Calculated properties

| compound | system | method | remark | result |
|---|---|---|---|---|
| hydroxylated α-Al2O3(0001), with 15.3 bridging OH per nm² | band of the bend of OH bonded to two Al (the lower in wavenumber of 2 such; one mode per cell) at the reacting site before the step O-H* + SiH3(NSi2H6) → O-SiH3* + disilazane, 1.4 nm² cell | rev-vdW-DF2 | such values missed their lab check in r2SCAN+rVV10; less sure, as it couples to atoms that were held | harmonic wavenumber 763 cm-1 |
| GaN (gallium(III) nitride) | H at an interstitial site neighboring a native N interstitial, charge +1, C1 symmetry, local vibrational mode: the 7th highest of 7, in a phonon gap | r2SCAN | its lab check passed, but had no case like this | harmonic wavenumber 400 cm-1; harmonic wavenumber (D in place of the defect's H) 394 cm-1; harmonic wavenumber (¹⁵N in place of ¹⁴N at the defect's N) 393 cm-1 |
| Si(001)-2×1 surface without adsorbates | band of the rock of SiH2 bonded to Si (mixed with the wag of SiH2 bonded to Si; one mode per cell) at the reacting site after the step Si2H6(g) → Si2H5* + H* (at the two atoms of one dimer (bare Si and bare Si)), 2.4 nm² cell | r²SCAN+rVV10 | the product may have lower forms | harmonic wavenumber 523 cm-1 |
| amorphous SiO2 surface model (OH coverage = 4.1 nm⁻²) | band of the O-H stretch of OH bonded to Si (one mode per cell) at the reacting site after the step O-H* + SiH3(NiPr2) → O-SiH3* + HNiPr2, 1.5 nm² cell | PBEsol | such values missed their lab check in r2SCAN+rVV10; one small patch, and a learned potential made the glass; the product may have lower forms | harmonic wavenumber 3543 cm-1 |